Calculated properties

zinc-blende silicon carbide, N_C defect, 12.5% N
functional: PBE
cell length a: 4.358 Å
mean dopant–neighbour distance over the 4 closest atoms: 1.929 Å
relative change in volume per atom: -1.372 %

CuPt-ordered In0.5Ga0.5P [R3m], Pb_In defect, 1 in 7
functional: LDA
computed widest band gap in the vicinity of the Fermi level: 0.372 eV
computed electronic gap between occupied and empty levels: 0.000 eV
experiment: undoped In0.5Ga0.5P (CuPt-ordered, R3m): band gap = 1.85 eV (298 K, ordered alloy, smallest gap observed)

gallium-I, (010) face, 15.3 Å film
functional: PBE
remark: doubtful: it includes the strain energy of another functional's geometry
E_surf: 0.8 J m-2
experiment: Ga (Cmce): mean surface energy = 0.77 J/m² (293 K)

Mn3CoPt2Ni2 [C2/m]
functional: PBEsol
computed band gap: 0.0 eV

Ta [Im-3m], (110) surface, 4.6 Å film
functional: r2SCAN
remark: doubtful: it includes the strain energy of another functional's geometry
E_surf: 2.6 J m-2
experiment: Ta (Im-3m): mean surface energy = 2.5 J/m² (at the melting point)

RuIr [P4/mmm], (110) face, 5.7 Å film
functional: WC
density of states N(E) averaged over approximately E_F ± 0.2 eV: 1.439 states/eV per atom

SrHf5 [P2/m], (110) surface, 5.6 Å film
functional: PBEsol
density of states N(E) averaged over approximately E_F ± 0.2 eV: 1.201 states/eV per atom

scotlandite (lead sulfite), (010) face, 5.4 Å film
functional: PBE+rVV10L
computed band gap: 3.3 eV